formula & symmetry & system & functional & remark & net magnetic moment μ [μB per atom] \\
\hline
orthorhombic lutetium chromite & - & +3% biaxial strain parallel to (001) & PBEsol & not the ground state & 0.6 \\
Co2PtAl4 & Cm & on the lattice of Co2NiAl4 & WC & - & 0.1 \\